Simulation summary

compound; space group; theory; result
Ag₇Au₄Sb; C2/m; r2SCAN; "nearest neighbours (Ag–Ag) 2.87 Å; nearest neighbours (Au–Au) 2.89 Å; nearest neighbours (Ag–Sb) 2.91 Å"
K₂LaAtO₆; Fm3̄m; r2SCAN; "nearest neighbours (At–O) 1.99 Å; nearest neighbours (La–O) 2.35 Å; nearest neighbours (K–O) 3.08 Å"
Na3YU2Te6; C2/m; r2SCAN+rVV10; "nearest neighbours (Y–Te) 3.10 Å; nearest neighbours (U–Te) 3.17 Å; nearest neighbours (Na–Te) 3.20 Å"
Ba₂BiCmO₆; P2₁/c; r2SCAN; "nearest neighbours (Bi–O) 2.12 Å; nearest neighbours (Cm–O) 2.29 Å; nearest neighbours (Ba–O) 2.72 Å"
TiCoRh₄Zn₂; P4/mmm; r2SCAN; "nearest neighbours (Co–Rh) 2.58 Å; nearest neighbours (Rh–Zn) 2.58 Å; nearest neighbours (Ti–Rh) 2.61 Å"
Sc₂Ni₅As₃; Cmc2₁; r2SCAN; "nearest neighbours (Ni–As) 2.28 Å; nearest neighbours (Sc–As) 2.72 Å; nearest neighbours (Sc–Ni) 2.73 Å"
Y2PtZn5; Cmcm; r2SCAN; "nearest neighbours (Zn–Zn) 2.46 Å; nearest neighbours (Pt–Zn) 2.52 Å; nearest neighbours (Y–Zn) 2.97 Å; nearest neighbours (Y–Pt) 3.01 Å"
La₆Ag₂CN; P2₁/c; r2SCAN; "nearest neighbours (La–N) 2.58 Å; nearest neighbours (La–C) 2.60 Å; nearest neighbours (La–Ag) 3.09 Å"
Cu2MoBr6; C2/m; r2SCAN+U+rVV10; "nearest neighbours (Cu–Br) 2.38 Å; nearest neighbours (Mo–Br) 2.61 Å"
SrLa₃Rh₈; R3m; r2SCAN; "nearest neighbours (Rh–Rh) 2.70 Å; nearest neighbours (La–Rh) 3.14 Å; nearest neighbours (Sr–Rh) 3.17 Å"
CoGaF₅; C2/c; r2SCAN+U; "nearest neighbours (Ga–F) 1.85 Å; nearest neighbours (Co–F) 1.96 Å"
BaSrRuO₄; I4mm; r2SCAN; "nearest neighbours (Ru–O) 1.97 Å; nearest neighbours (Ba–O) 2.56 Å; nearest neighbours (Sr–O) 2.58 Å"